{"formula": "AlN(0001), with NH2 on three in four of the top Al atoms and NH3 on the rest, carrying the product of N-H* + Ru(dmpd)2 → N-Ru(dmpd)* + Hdmpd", "case": "reaction Ru(dmpd)* + H2 → RuH* + Hdmpd, 1.00 nm² cell", "xc": "optB88-vdW//r²SCAN+rVV10", "remark": "not checked against measurements; a structure isn't fully relaxed; the polar slab has an unscreened field; the precursor's own reaction is doubtful; the reference surface relaxed to a lower form", "energy of the separated products relative to the separated reactants [eV]": 3.14, "by-product desorption energy [eV]": 2.65}
{"formula": "bare (111) face of copper", "case": "reaction [C6H6O3P]* + HfCl4 → Cl* + [C6H6O3P]HfCl3* at a full inhibitor layer of phenylphosphonic acid (bound by PhPO3H2 → PC6H6O3* + ½ H2; 4.7 per nm²), 1.48 nm² periodic slab model", "xc": "optB88-vdW//r²SCAN+rVV10", "remark": "not checked against measurements; includes a rearrangement of the surface", "energy of the adsorbed products relative to the separated reactants [eV]": 0.36}
{"formula": "native oxide of molybdenum, modeled as amorphous MoO₃ with 4.1 OH per nm²", "case": "reaction O-H* + Ru(tmm)(CO)3 → O-Ru(CO)3(tmm·H)* (Ru(tmm)(CO)3 = tricarbonyl(trimethylenemethane)ruthenium) at a full inhibitor layer of aniline (bound by aniline + OH* → C6H6N* + H2O; 2.7 per nm²), 1.46 nm² periodic slab model", "xc": "HSE06-D3(BJ)//r²SCAN+rVV10", "remark": "not checked against measurements; a structure isn't fully relaxed; a surface atom is drawn up, over an unknown barrier; one patch of a glass that a learned potential made", "energy of the adsorbed products relative to the separated reactants [eV]": 0.10}
{"formula": "a-SiO₂ (4.1 OH/nm²)", "case": "reaction Mo(MeCp)(CO)2(NO) → Mo(MeCp)(CO)(NO)* + CO (Mo(MeCp)(CO)2(NO) = dicarbonyl(methylcyclopentadienyl)(nitrosyl)molybdenum) at a full inhibitor layer of acetic acid (bound by AcOH + OH* → C2H3O2* + H2O; 3.4 per nm²), less one molecule per cell,, 1.45 nm² periodic slab model", "xc": "r²SCAN+rVV10", "remark": "not checked against measurements; one patch of a glass that a learned potential made; the slab has a lower form", "energy of the adsorbed products relative to the separated reactants [eV]": 1.03, "energy of the separated products relative to the separated reactants [eV]": 1.11}
{"formula": "bare Co(0001)", "case": "reaction C6H9* + H2O → hexyne + OH* at a full inhibitor layer of 3-hexyne (bound by hexyne → C6H9* + ½ H2; 3.4 per nm²), 1.47 nm² cell", "xc": "RPBE//r²SCAN+rVV10", "remark": "r2SCAN+rVV10 missed its lab check on layers' densities and losses", "energy of the adsorbed products relative to the separated reactants [eV]": 0.43, "energy of the separated products relative to the separated reactants [eV]": -0.92, "by-product desorption energy [eV]": -1.35}
{"formula": "bare TiN(100) surface", "case": "reaction Y(MeCp)3 → C18H20Y* + H* (by C-H scission, with the H going to the surface's N; Y(MeCp)3 = tris(methylcyclopentadienyl)yttrium), 1.16 nm² periodic slab model", "xc": "optB88-vdW//r²SCAN+rVV10", "remark": "not checked against measurements", "energy of the adsorbed products relative to the separated reactants [eV]": -0.26}
{"formula": "(110)-oriented Mo with a (2×1) superstructure of O in threefold hollows (one O per two surface Mo atoms)", "case": "reaction MoO2Cl2 → MoOCl2* + O* at a full inhibitor layer of butanethiol (bound by BuSH → C4H9S* + ½ H2; 5.0 per nm²), less one molecule per cell,, 1.82 nm² periodic slab model", "xc": "optB88-vdW//r²SCAN+rVV10", "remark": "not checked against measurements; the inhibitors move aside, over an unknown barrier; the reference layer relaxed to a lower form", "energy of the adsorbed products relative to the separated reactants [eV]": -1.33}
{"formula": "bare W(110)", "case": "reaction Hf(NMe2)4 → C8H23HfN4* + H* (by C-H scission; Hf(NMe2)4 = tetrakis(dimethylamido)hafnium) at a full inhibitor layer of pentanenitrile (bound by BuCN → C5H8N* + ½ H2; 2.7 per nm²), less one molecule per cell,, 1.48 nm² cell", "xc": "rev-vdW-DF2//r²SCAN+rVV10", "remark": "not checked against measurements; other bonds change too", "energy of the adsorbed products relative to the separated reactants [eV]": -1.63}
{"formula": "amorphous Si3N4 with 4.3 NH2 and 4.3 NH per nm², carrying the product of N-H* + Ru(EtCp)(NC4H4) → N-Ru(EtCp)* + pyrrole", "case": "reaction Ru(EtCp)* + H2 → RuH(EtCp)* + H* (with that H on an atom that held the fragment), 1.16 nm² cell", "xc": "optB88-vdW//r²SCAN+rVV10", "remark": "not checked against measurements; its edge-sharing tetrahedra may be unusually reactive; one patch of a glass that a learned potential made; the precursor's own reaction is doubtful; the slab has a lower form", "energy of the adsorbed products relative to the separated reactants [eV]": -0.14}
{"formula": "amorphous HfO2 with 6.7 OH per nm²", "case": "reaction Si(nPr)Cl3 → Si(nPr)Cl2* + Cl* (Si(nPr)Cl3 = trichloro(propyl)silane), 1.19 nm² cell", "xc": "optB88-vdW//r²SCAN+rVV10", "remark": "not checked against measurements; one patch of a glass that a learned potential made; other bonds change too", "energy of the adsorbed products relative to the separated reactants [eV]": -1.67}
{"formula": "(2×1)-reconstructed Si(100) with each dimer capped by one NH₂ and one H (NH₂ groups all on the same side of the row)", "case": "reaction Si-H* + Hf(MeCp)2Me(OMe) → Si-Hf(MeCp)2(OMe)* + CH4 (Hf(MeCp)2Me(OMe) = methoxo(methyl)bis(methylcyclopentadienyl)hafnium), 1.18 nm² periodic slab model", "xc": "r²SCAN+rVV10", "remark": "not checked against measurements", "energy of the separated products relative to the separated reactants [eV]": -0.70, "energy of the separated products relative to the separated reactants, with surface annealing [eV]": -0.88}
{"formula": "bare (0001) face of ruthenium", "case": "reaction C6H9* + H2 → BuCCH + H* at a full inhibitor layer of 1-hexyne (bound by BuCCH → C6H9* + ½ H2; 6.3 per nm²), 1.57 nm² periodic slab model", "xc": "optB88-vdW//r²SCAN+rVV10", "remark": "r2SCAN+rVV10 missed its lab check on layers' densities and losses", "energy of the adsorbed products relative to the separated reactants [eV]": -0.14, "energy of the separated products relative to the separated reactants [eV]": 1.45, "by-product desorption energy [eV]": 1.58}
{"formula": "hydroxyl-covered hexagonal La₂O₃(0001) (OH coverage 10.0 nm⁻²)", "case": "reaction Hf(NMe2)4 → Hf(NMe2)3* + NMe2* (Hf(NMe2)4 = tetrakis(dimethylamido)hafnium), 1.20 nm² periodic slab model", "xc": "rev-vdW-DF2//r²SCAN+rVV10", "remark": "not checked against measurements; the slab has a lower form; the surface has many forms, and lower ones may exist", "energy of the adsorbed products relative to the separated reactants [eV]": -1.12}
{"formula": "clean CoSi₂(111) terminated by a Si-Co-Si trilayer", "case": "reaction Hf(NMe2)4 → C8H23HfN4* + H* (by C-H scission; Hf(NMe2)4 = tetrakis(dimethylamido)hafnium) at a full inhibitor layer of butanethiol (bound by BuSH → C4H9S* + H*; 3.6 per nm²), 1.10 nm² periodic slab model", "xc": "optB88-vdW//r²SCAN+rVV10", "remark": "not checked against measurements; a product has no bond to the surface, and might desorb", "energy of the adsorbed products relative to the separated reactants [eV]": 0.48}
{"formula": "hydroxylated monoclinic ZrO2(-111), with 4.5 bridging OH per nm², carrying the product of O-H* + MoO2(acac)2 → O-MoO2(acac)* + Hacac", "case": "reaction MoO2(acac)* + H2 → (MoO2(acac)·H2)* (with its H-H bond parted), 1.33 nm² periodic slab model", "xc": "r²SCAN+rVV10", "remark": "not checked against measurements; its electronic state is in doubt", "energy of the adsorbed products relative to the separated reactants [eV]": 0.01}
{"formula": "bare (111) face of platinum", "case": "reaction C4H10O3P* → C4H9O3P + H* at a full inhibitor layer of butylphosphonic acid (bound by BuPO3H2 → PC4H10O3* + ½ H2; 4.8 per nm²), 1.67 nm² periodic slab model", "xc": "RPBE//r²SCAN+rVV10", "remark": "r2SCAN+rVV10 missed its lab check on layers' densities and losses; other bonds change too; the reference surface relaxed to a lower form", "reaction energy with products at infinite separation [eV]": 0.62, "by-product desorption energy [eV]": -0.30}